According to optB88-vdW, Ga2Hf4S [#2] has a calculated bandgap of 0.0 eV.
At the SCAN+rVV10 level, the (010) surface of ZnCdMgSe3 [#44] (d_slab = 6.2 Å) (remark: doubtful: it includes the strain energy of another functional's geometry) shows a surface energy γ of 0.5 J m-2.